Formula	System	Theory	Remark	Lowest-energy charge state throughout the 4H-SiC gap [e]
a C dangling bond (backed by three Si) with added F near the interface of SiO2 on the polar faces of 4H-SiC	1.0 Å into the 4H-SiC from interface 2, the C face, (000-1), of 4H-SiC against SiO2	HISS	one site in one model; shallow levels aren't counted; a lower structure may be missing	0.00